Calculated properties

Within scalar-relativistic LDA, an isolated pair of neutral Rh and Cd atoms (lowest electronic state found, head-on collision, by centre-of-mass energy) (remark: not checked against measurements) is found to have a distance of closest approach r_0 at E = 1 eV of 1.968 Å, a distance of closest approach r_0 at E = 3 eV of 1.866 Å, a distance of closest approach r_0 at E = 10 eV of 1.679 Å, a distance of closest approach r_0 at E = 30 eV of 1.458 Å, a distance of closest approach r_0 at E = 100 eV of 1.188 Å and a distance of closest approach r_0 at E = 300 eV of 0.937 Å.

Within scalar-relativistic PBE0, an isolated pair of neutral K and Kr atoms (lowest electronic state found, head-on collision, by centre-of-mass energy) (remark: not checked against measurements) is found to have a distance of closest approach r_0 at E = 1 eV of 2.516 Å, a distance of closest approach r_0 at E = 3 eV of 2.187 Å, a distance of closest approach r_0 at E = 10 eV of 1.819 Å, a distance of closest approach r_0 at E = 30 eV of 1.468 Å, a distance of closest approach r_0 at E = 100 eV of 1.089 Å and a distance of closest approach r_0 at E = 300 eV of 0.804 Å.

the isolated neutral Y–Xe diatomic system (lowest electronic state found, head-on collision, by centre-of-mass energy) was studied in scalar-relativistic CCSD(T) (remark: not checked against measurements; less sure, as one determinant describes the pair poorly), where its distance of closest approach r_0 at E = 10 eV equals 1.991 Å.

the isolated neutral Se–Zr diatomic system (lowest electronic state found, head-on collision, by centre-of-mass energy) was studied in scalar-relativistic r2SCAN (remark: not checked against measurements; r2SCAN's free Zr atom has a configuration that isn't the lowest in CCSD(T)), where its distance of closest approach r_0 at E = 1 eV equals 1.792 Å, its distance of closest approach r_0 at E = 3 eV equals 1.736 Å, its distance of closest approach r_0 at E = 10 eV equals 1.606 Å, its distance of closest approach r_0 at E = 30 eV equals 1.405 Å and its distance of closest approach r_0 at E = 100 eV equals 1.125 Å.

Within scalar-relativistic CCSD(T), the isolated neutral Mg–I diatomic system (lowest electronic state found, head-on collision, by centre-of-mass energy) (remark: not checked against measurements) is found to have a distance of closest approach r_0 at E = 1000 eV of 0.536 Å and a distance of closest approach r_0 at E = 3000 eV of 0.3591 Å.

the isolated neutral Na–Sb diatomic system (lowest electronic state found, head-on collision, by centre-of-mass energy) was studied in scalar-relativistic r2SCAN (remark: not checked against measurements), where its distance of closest approach r_0 at E = 1 eV equals 2.129 Å, its distance of closest approach r_0 at E = 3 eV equals 1.930 Å, its distance of closest approach r_0 at E = 10 eV equals 1.597 Å, its distance of closest approach r_0 at E = 30 eV equals 1.281 Å, its distance of closest approach r_0 at E = 100 eV equals 0.996 Å and its distance of closest approach r_0 at E = 300 eV equals 0.756 Å.

Within scalar-relativistic PBE0, the isolated neutral Ne–Ba diatomic system (lowest electronic state found, head-on collision, by centre-of-mass energy) (remark: not checked against measurements) is found to have a distance of closest approach r_0 at E = 1000 eV of 0.510 Å.

an isolated pair of neutral Ge and W atoms (lowest electronic state found, head-on collision, by centre-of-mass energy) was studied in scalar-relativistic PBE0 (remark: not checked against measurements), where its distance of closest approach r_0 at E = 300 eV equals 0.890 Å, its distance of closest approach r_0 at E = 1000 eV equals 0.664 Å and its distance of closest approach r_0 at E = 3000 eV equals 0.4895 Å.